DFT results

We ran r2SCAN on Ta₆NbGa (space group Pm3̄) and found that its Vzz at the Ta nucleus is -23.4 ×10²¹ V/m², its (Vxx − Vyy)/Vzz at the Ta site is 0.61, its modulus of the tantalum nuclear quadrupole coupling e²Qq/h is 1790 MHz, its highest zero-field quadrupole resonance frequency of the Ta nuclei is 369 MHz, its Vzz at the Nb nucleus is 0.00 ×10²¹ V/m² and its Vzz at the Ga nucleus is 0.00 ×10²¹ V/m².
Experiment gives PbO (tetragonal, P4/nmm) a band gap of 1.9 eV (indirect). We ran HSE06 on PbO (space group Imm2) and found that its computed bandgap is 1.8 eV.
When LaPd₂Ge (space group Pnma) is calculated with r2SCAN (remark: metallic, and in good metals electrons carry most of the heat), the K/G is 3.57, the longitudinal speed of sound is 4.09 km/s, the transverse sound velocity is 1.84 km/s, the average elastic wave velocity vm is 2.08 km/s, the Debye temperature (ΘD) is 229 K and the minimum lattice thermal conductivity is 0.59 W/mK.
When AlH₂P₃O₁₀ (space group P2₁/c) is calculated with r2SCAN, the shear modulus μ is 36.2 GPa, the Young's modulus of elasticity is 84.6 GPa, the Poisson ratio (ν) is 0.17, the crystallographic density Dx is 2.65 g/cm^3, the bulk modulus under hydrostatic loading is 39.3 GPa and the Ranganathan–Ostoja-Starzewski anisotropy index is 0.82.
When Sr₈Ga₂Al (space group C2/m) is calculated with r2SCAN, the magnetization is 0.027 T and the spin polarisation P(EF) is 95 %.
We ran r2SCAN+rVV10 on Sr₂Pd₂Bi₃ (space group Cmcm) and found that its n(Pd 4d) per atom summed over filled states is 9.5, its EF-referenced center of mass of the occupied Pd 4d partial DOS is -2.83 eV, its n(Bi 6s) per atom summed over filled states is 1.8, its EF-referenced center of mass of the occupied Bi 6s partial DOS is -11.06 eV, its n(Bi 6p) per atom summed over filled states is 3.8 and its EF-referenced center of mass of the occupied Bi 6p partial DOS is -2.61 eV.
We ran r2SCAN on RbAgInF₆ (space group C2) and found that its valence band effective density of states Nv at 300 K is 7.6e+20 cm^-3, its VB1–VB2 splitting in the spin channel of the VBM is 1.01 eV and its energy distance to the opposite-spin VBM is 0.29 eV.
We ran r2SCAN on Sr₃ScV₂O₉ (space group P3̄m1) and found that its mean-field critical temperature is 395 K, its ΘCW is 395 K and its energy width of the spin-wave spectrum is 643 meV.